Simulation summary

[DFT-PBEsol] Mg₂Co₃Ga [No. 166] (remark: without LO-TO splitting): highest optical phonon frequency at Γ = 345 cm^-1
[DFT-r2SCAN] C15 ZrMo₂ (remark: doubtful; without LO-TO splitting): highest optical phonon frequency at Γ = 324 cm^-1